Simulation summary

According to r2SCAN+rVV10, the band of the Mo-O stretch of O bonded to Mo and Si (mixed with the Si-O stretch of O bonded to Mo and Si; one mode per cell) at the reacting site before the step O-MoCl4* + H2O → O-MoCl3(OH)* + HCl (earlier: MoCl5 binds at O-H and loses Cl as HCl) on hydroxylated α-cristobalite SiO₂(101) (single silanols, 4.9 OH/nm²) (1.6 nm² supercell) has a mean internuclear distance r of the bonds taking part in the stretch of 1.791 Å, an interatomic force constant along the bond axis, from the Cartesian Hessian of 28.7 eV/Å² and a contribution of the assigned motion to the band of 40 %.
According to r2SCAN+rVV10, the band of the antisymmetric Si-C stretch of C bonded to four Si (mixed with the motion of the slab's own bonds; twist of SiH2 bonded to C and Si; one mode per cell) at the reacting site after the step Si2H6(g) → Si2H5* + H* (at the two atoms of one dimer (bare Si and bare C)) on clean Si(001)-2×1 (2.4 nm² cell) (remark: the product may have lower forms) has a mean internuclear distance r of the bonds taking part in the stretch of 1.950 Å and an interatomic force constant along the bond axis, from the Cartesian Hessian of 7.8 eV/Å².